Simulation summary

crystal; space group; case; functional; result
zircon-type HfSiO4; -; boron–silicon defect pair (B_{Si}–Si_{Hf}), charge -2, Cs symmetry; PBEsol at r²SCAN's lattice; average B–O bond length over 2 bonds to the defect B 1.469 Å
MgO; Fm-3m; B on Mg's site next to Na on Mg's site, charge -1, Cs symmetry; PBEsol at r²SCAN's lattice; "average B–O bond length over 2 bonds to the defect B 1.509 Å; average Na–O bond length over 5 bonds to the defect Na 2.185 Å"